First-principles data

Compound; Case; Theory; Remark; Result
H-passivated Si(100)-2×1 surface made up of H–Si–Si–H dimers; "band of the bend of CH bonded to two C and Hf (mixed with the rock of CH3 bonded to N; the 2nd highest in wavenumber of 6 such; one mode per cell) at the reacting site after the step Si-H* + HfCp(NMe2)3 → Si-Hf(C5H5)(NMe2)2* + HNMe2, 1.2 nm² supercell"; rev-vdW-DF2; the product may have lower forms; harmonic wavenumber 1242 cm-1
gas-phase dissociation TaCl5(PMe3) → TaCl4(PMe3) + Cl; -; PBE0-D3(BJ)//ωB97X-D3(BJ); not checked against measurements; bond dissociation energy at 0 K 3.69 eV